{"compound": "C9H9NO2", "space_group": "P-1", "method": "r2SCAN+rVV10", "number of electrons in occupied 2p states per C atom": 2.7, "C 2p-band center vs. VBM (occupied states) [eV]": -4.38, "number of electrons in occupied 1s states per H atom": 0.6, "H 1s-band center vs. VBM (occupied states) [eV]": -5.33, "number of electrons in occupied 2p states per O atom": 4.6, "O 2p-band center vs. VBM (occupied states) [eV]": -2.65}
{"compound": "ScCrRh4Ga2", "space_group": "P4/mmm", "method": "r2SCAN meta-GGA", "number of electrons in occupied 4s states per Ga atom": 1.2, "centroid of the occupied Ga 4s PDOS (EF = 0) [eV]": -7.33, "number of electrons in occupied 4p states per Ga atom": 2.2, "centroid of the occupied Ga 4p PDOS (EF = 0) [eV]": -3.83}
{"compound": "NbNiAs", "space_group": "Pnma, No. 62", "method": "r2SCAN meta-GGA", "number of electrons in occupied 4d states per Nb atom": 4.4, "centroid of the occupied Nb 4d PDOS (EF = 0) [eV]": -3.05, "number of electrons in occupied 3d states per Ni atom": 8.9, "centroid of the occupied Ni 3d PDOS (EF = 0) [eV]": -2.55, "number of electrons in occupied 4s states per As atom": 1.5, "centroid of the occupied As 4s PDOS (EF = 0) [eV]": -13.10}
{"compound": "Rb₂NaCrI₆", "space_group": "C2/m, No. 12", "method": "r2SCAN+U+rVV10", "number of electrons in occupied 4p states per Rb atom": 6.0, "Rb 4p-band center vs. VBM (occupied states) [eV]": -10.21, "number of electrons in occupied 3d states per Cr atom": 4.7, "Cr 3d-band center vs. VBM (occupied states) [eV]": -2.21, "number of electrons in occupied 5p states per I atom": 5.5, "I 5p-band center vs. VBM (occupied states) [eV]": -1.42}
{"compound": "Y₄Nb₂Zn₃C₃", "space_group": "C2/c, No. 15", "method": "r2SCAN meta-GGA", "number of electrons in occupied 2p states per C atom": 3.3, "centroid of the occupied C 2p PDOS (EF = 0) [eV]": -2.85}
{"compound": "Pd₇SnP₂Te₂", "space_group": "I4/mmm, No. 139", "method": "r2SCAN meta-GGA", "number of electrons in occupied 3p states per P atom": 3.4, "centroid of the occupied P 3p PDOS (EF = 0) [eV]": -4.33, "number of electrons in occupied 5s states per Te atom": 1.8, "centroid of the occupied Te 5s PDOS (EF = 0) [eV]": -11.61, "number of electrons in occupied 5p states per Te atom": 4.1, "centroid of the occupied Te 5p PDOS (EF = 0) [eV]": -3.41}
{"compound": "Ca₂MgRh₂Sn₃", "space_group": "Cm, No. 8", "method": "r2SCAN meta-GGA", "number of electrons in occupied 4d states per Rh atom": 8.7, "centroid of the occupied Rh 4d PDOS (EF = 0) [eV]": -2.27, "number of electrons in occupied 5s states per Sn atom": 1.5, "centroid of the occupied Sn 5s PDOS (EF = 0) [eV]": -7.61, "number of electrons in occupied 5p states per Sn atom": 3.1, "centroid of the occupied Sn 5p PDOS (EF = 0) [eV]": -2.85}
{"compound": "VMnFeGe", "space_group": "F4̄3m, No. 216", "method": "r2SCAN meta-GGA", "number of electrons in occupied 3d states per V atom": 3.9, "centroid of the occupied V 3d PDOS (EF = 0) [eV]": -2.81, "number of electrons in occupied 3d states per Mn atom": 6.1, "centroid of the occupied Mn 3d PDOS (EF = 0) [eV]": -1.86, "number of electrons in occupied 3d states per Fe atom": 7.1, "centroid of the occupied Fe 3d PDOS (EF = 0) [eV]": -2.15}
{"compound": "Ti₅AgGa₃", "space_group": "P6₃/mcm, No. 193", "method": "r2SCAN meta-GGA", "number of electrons in occupied 4p states per Ga atom": 2.7, "centroid of the occupied Ga 4p PDOS (EF = 0) [eV]": -2.42}
{"compound": "YSeS", "space_group": "Immm", "method": "r2SCAN meta-GGA", "number of electrons in occupied 4d states per Y atom": 1.8, "number of electrons in occupied 4p states per Se atom": 4.4, "Se 4p-band center vs. VBM (occupied states) [eV]": -2.69, "number of electrons in occupied 3p states per S atom": 4.7, "S 3p-band center vs. VBM (occupied states) [eV]": -1.91}
{"compound": "Rh₂Pt₅Cu₂", "space_group": "C2/m, No. 12", "method": "r2SCAN meta-GGA", "number of electrons in occupied 4d states per Rh atom": 8.2, "centroid of the occupied Rh 4d PDOS (EF = 0) [eV]": -2.71, "number of electrons in occupied 5d states per Pt atom": 9.0, "centroid of the occupied Pt 5d PDOS (EF = 0) [eV]": -3.43, "number of electrons in occupied 3d states per Cu atom": 9.7, "centroid of the occupied Cu 3d PDOS (EF = 0) [eV]": -2.45}
{"compound": "CaSb10O10S6", "space_group": "C2/c", "method": "r2SCAN meta-GGA", "number of electrons in occupied 3p states per S atom": 4.6, "S 3p-band center vs. VBM (occupied states) [eV]": -2.06}
{"compound": "C₁₇H₁₄FeO₃", "space_group": "P1̄, No. 2", "method": "r2SCAN+rVV10", "number of electrons in occupied 3d states per Fe atom": 6.8, "Fe 3d-band center vs. VBM (occupied states) [eV]": -2.09, "number of electrons in occupied 1s states per H atom": 0.7, "H 1s-band center vs. VBM (occupied states) [eV]": -5.99, "number of electrons in occupied 2p states per C atom": 2.8, "C 2p-band center vs. VBM (occupied states) [eV]": -5.18}
{"compound": "CaB₃O₅(OH)", "space_group": "Pna2₁, No. 33", "method": "r2SCAN meta-GGA", "number of electrons in occupied 1s states per H atom": 0.4, "H 1s-band center vs. VBM (occupied states) [eV]": -6.22, "number of electrons in occupied 2p states per B atom": 1.1, "B 2p-band center vs. VBM (occupied states) [eV]": -5.23, "number of electrons in occupied 2p states per O atom": 5.0, "O 2p-band center vs. VBM (occupied states) [eV]": -2.98}
{"compound": "Zr₂Co₂Sn", "space_group": "Cmmm, No. 65", "method": "r2SCAN meta-GGA", "number of electrons in occupied 4d states per Zr atom": 3.2, "centroid of the occupied Zr 4d PDOS (EF = 0) [eV]": -2.28, "number of electrons in occupied 3d states per Co atom": 7.8, "centroid of the occupied Co 3d PDOS (EF = 0) [eV]": -2.27, "number of electrons in occupied 5s states per Sn atom": 1.4, "centroid of the occupied Sn 5s PDOS (EF = 0) [eV]": -7.94}
{"compound": "NaAs4O6Br", "space_group": "Pnma", "method": "r2SCAN+rVV10", "number of electrons in occupied 4p states per Br atom": 5.6, "Br 4p-band center vs. VBM (occupied states) [eV]": -1.30}
{"compound": "MnRh4In3", "space_group": "P4/mmm", "method": "r2SCAN meta-GGA", "number of electrons in occupied 5p states per In atom": 2.1, "centroid of the occupied In 5p PDOS (EF = 0) [eV]": -3.98}
{"compound": "CsSb₂", "space_group": "C2/m, No. 12", "method": "r2SCAN+rVV10", "number of electrons in occupied 5p states per Cs atom": 6.0, "Cs 5p-band center vs. VBM (occupied states) [eV]": -9.99, "number of electrons in occupied 5s states per Sb atom": 1.8, "Sb 5s-band center vs. VBM (occupied states) [eV]": -9.25, "number of electrons in occupied 5p states per Sb atom": 3.5, "Sb 5p-band center vs. VBM (occupied states) [eV]": -2.68}
{"compound": "Sr₂MgAg", "space_group": "P4/mmm, No. 123", "method": "r2SCAN meta-GGA", "number of electrons in occupied 4d states per Ag atom": 9.9, "centroid of the occupied Ag 4d PDOS (EF = 0) [eV]": -4.79}
{"compound": "LaCu₃O₄", "space_group": "Pm3̄n, No. 223", "method": "r2SCAN+U", "number of electrons in occupied 2p states per O atom": 4.9, "centroid of the occupied O 2p PDOS (EF = 0) [eV]": -4.03}
{"compound": "Na₂NpSnO₆", "space_group": "P2₁/c, No. 14", "method": "r2SCAN+U", "number of electrons in occupied 6d states per Np atom": 1.7, "Np 6d-band center vs. VBM (occupied states) [eV]": -3.08, "number of electrons in occupied 5f states per Np atom": 3.5, "Np 5f-band center vs. VBM (occupied states) [eV]": -1.38, "number of electrons in occupied 5s states per Sn atom": 0.7, "Sn 5s-band center vs. VBM (occupied states) [eV]": -6.46}
{"compound": "Tl2BrF3", "space_group": "C2/m", "method": "r2SCAN+rVV10", "number of electrons in occupied 6s states per Tl atom": 1.3, "Tl 6s-band center vs. VBM (occupied states) [eV]": -3.07, "number of electrons in occupied 6p states per Tl atom": 0.6, "Tl 6p-band center vs. VBM (occupied states) [eV]": -3.04, "number of electrons in occupied 4p states per Br atom": 5.2, "Br 4p-band center vs. VBM (occupied states) [eV]": -1.26}
{"compound": "Hf6ZrNb", "space_group": "Amm2", "method": "r2SCAN meta-GGA", "number of electrons in occupied 5d states per Hf atom": 3.0, "centroid of the occupied Hf 5d PDOS (EF = 0) [eV]": -1.55, "number of electrons in occupied 4d states per Zr atom": 3.1, "centroid of the occupied Zr 4d PDOS (EF = 0) [eV]": -1.48, "number of electrons in occupied 4d states per Nb atom": 4.5, "centroid of the occupied Nb 4d PDOS (EF = 0) [eV]": -1.48}
{"compound": "Zr₆SbN", "space_group": "R3̄, No. 148", "method": "r2SCAN meta-GGA", "number of electrons in occupied 2p states per N atom": 4.1, "centroid of the occupied N 2p PDOS (EF = 0) [eV]": -5.24}